DFT results

crystal & space group & case & measured & theory & remark & result \\
\hline
orthorhombic perovskite AlO3Sc & - & Rh incorporated on the Sc sublattice, 1 in 8 & - & r²SCAN+D3(BJ)-ATM & doubtful: it includes the strain energy of another functional's geometry & substitution energy 8.70 eV \\
Bi2Hf6V & P31m & P incorporated on the Bi sublattice, 1 in 6 & - & OFR2 & - & density of states within about 0.4 eV of the Fermi level 0.779 states/eV per atom \\
AsIn6P5 & P31m & - & - & PBEsol & - & bulk modulus 64 GPa \\
Mg2AuAg & P4/mmm & Cu substituting for Mg, 1 in 16 & - & BLYP & doubtful: it includes the strain energy of another functional's geometry & substitution energy 1.03 eV \\
La3Zn8In3 & C2/m & Ga substituting for In (8-fold site), 1 in 6 & - & HSE06 & - & substitution energy 0.00 eV \\
Cd2Te3Zn & Cc & (010) surface plane, 13.5 Å film & - & PBEsol & - & calculated smallest direct gap 1.323 eV \\
AlBaGaIn6 & P4mm & - & - & rev-vdW-DF2 & doubtful: it includes the strain energy of another functional's geometry & energy of mixing from BaIn6Ga2 and BaIn6Al2 in the P4/mmm structure 0.307 meV/atom \\
Co6FePd & P3m1 & (11-20) surface plane, 3.8 Å film & - & HSE12 & - & calculated band gap 0.00 eV \\
rock-salt PbSe & Fm-3m & Hf substituting for Pb, 3.7% Hf & undoped PbSe (cubic, Fm-3m): band gap = 0.27 eV (300 K) & PBEsol & - & calculated widest gap near the Fermi level 0.446 eV; calculated gap between filled and empty levels 0.000 eV \\
CdCu2GeSe3Te & Cm & P incorporated on the Te sublattice, 1 in 4 & - & optPBE-vdW & doubtful: it includes the strain energy of another functional's geometry & substitution energy 0.43 eV \\
Ir2Pd3 & R-3m & - & - & PBEsol & - & volume 14.3 Å³/atom \\
MgNiTi & P4/nmm & (100) surface plane, 6.0 Å film & - & r²SCAN & - & work function 3.67 eV \\
Be2Hf & P6/mmm & - & - & PET-OMAD-S (machine-learned potential) & - & volume 12.9 Å³/atom \\
LiMnO2 & Fddd & Pb incorporated on the Li sublattice, 1 in 8 & - & HSE06 & doubtful: two programs disagree under PBEsol & largest spin moment on one atom 4.415 μB \\
BaCa2Se4Zn & Cmcm & neutral Se monovacancy (next to 4 Ca), 32-atom cell & - & r²SCAN+rVV10 & doubtful: the moment doesn't fit the electron count, so bands are partly filled on this k-mesh & net spin moment of the cell 0.889 μB; largest spin moment on one atom 0.032 μB \\
GdMg3 & Fm-3m & - & - & PBEsol+U & not the ground state & calculated band gap 0.00 eV \\
AgMg5Zn2 & I4/mcm & Cd incorporated on the Zn sublattice, 12.5% Cd & - & r²SCAN & doubtful: the k-mesh, or the interpolation on it, may be too coarse & lattice constant a 7.074 Å; lattice constant c 12.56 Å \\
MgPbSSe & P-6m2 & - & - & r²SCAN & - & hole mass (harmonic mean over directions) 0.341 m_e \\
BLaPdPt3 & P-31m & neutral antisite Pt on the B sublattice, 36-atom cell, from the pure elements & - & MS0 & doubtful: it includes the strain energy of another functional's geometry & formation energy 2.41 eV \\
IrYZn4 & F-43m & neutral Ir monovacancy, 24-atom cell & - & WC & doubtful & net spin moment of the cell 0.002 μB; largest spin moment on one atom 0.000 μB \\
In2Ga3P5 & I-4m2 & (100) surface, 5.9 Å film & - & vdW-DF3-opt2 & - & electron affinity 5.00 eV \\
MgSc2Se & R-3m & (11-20) surface, 3.6 Å film & - & r²SCAN+D3(BJ)-ATM & - & surface energy 1.15 J/m2 \\
AlPd2ScSr & I-4m2 & (100) surface plane, 8.5 Å film & - & r²SCAN & - & mean distance to the nearest neighbour 2.675 Å; distance between the film's outermost nuclei 6.556 Å; shortest distance between two atoms 2.481 Å \\
HfSi2 & C2/c & - & - & r²SCAN & - & density of states within about 0.4 eV of the Fermi level 0.242 states/eV per atom \\